DFT results

intermetallic LaAuInGa (space group F-43m, No. 216) was studied in r2SCAN, where its interband contribution to ε<sub>2</sub> at 3 eV equals 12 and its interband contribution to ε<sub>2</sub> at 5 eV equals 6.7. Within r2SCAN+U, CdV<sub>2</sub>(P<sub>2</sub>O<sub>7</sub>)<sub>2</sub> (space group P-1, No. 2) is found to have a m<sub>e</sub>* of 28.00 m_e.